Simulation summary

Task: estimate the PBEsol+DMFT at 600 K with a fixed double counting, paramagnetic result for ZrTiVMn3 [P4mm].
Answer: E_g (DMFT, paramagnetic) 0.0 eV, mass enhancement m*/m from DFT+DMFT 2.50, electronic specific heat coefficient γ per formula unit from dynamical mean-field theory 47.3 mJ/(mol K²), maximum root-mean-square z component of the instantaneous local moment in DMFT 2.79 Bohr magnetons and maximum persistent local moment μ_loc (one Cartesian component, paramagnetic DMFT) 2.10 Bohr magnetons